Computed values

Crystal & Space group & Method & Result \\
\hline
C₆H₂Cl₃OTl & No. 15 & r2SCAN+rVV10 & rigidity modulus 7.4 GPa; E 19.1 GPa; Poisson's ratio ν 0.28; density 3.42 g/cc; K 14.3 GPa; universal anisotropy index A^U 0.83 \\
KAgLa₂Br₈ & No. 10 & HSE06 & calculated band-gap energy 3.80 eV \\
TlYSeS & P63mc & r2SCAN+rVV10 & Vzz at the Tl nucleus -7.92 ×10²¹ V/m²; quadrupole asymmetry parameter for thallium 0.00; Vzz at the Y nucleus 1.41 ×10²¹ V/m²; quadrupole asymmetry parameter for yttrium 0.00; Vzz at the Se nucleus 3.05 ×10²¹ V/m²; quadrupole asymmetry parameter for selenium 0.00 \\
Ba6Sr7 & R-3m & r²SCAN & net magnetization 0.06 μB per atom \\